Computed values

According to HSE06 + one-dimensional multiphonon theory, the complex formed by substitutional Al and substitutional Al in diamond cubic Si (N↑ − N↓ equivalent to 0 μB at q = 0 and 1 μB at q = -1) (remark: from an extrapolated curve; such values missed their lab check badly, and real capture can be far faster) has a hole capture cross-section σp at 150 K via direct multiphonon emission, defect charge q = -1 before capture of 1.2e-14 cm², a hole capture cross-section σp at 450 K via direct multiphonon emission, defect charge q = -1 before capture of 1.7e-14 cm², a nonradiative hole capture coefficient at 300 K, direct multiphonon emission, for a centre initially in charge state -1 of 2.1e-07 cm³/s and a thermal activation energy of σp near 300 K, hole capture by the defect in charge state -1 of 0.01 eV.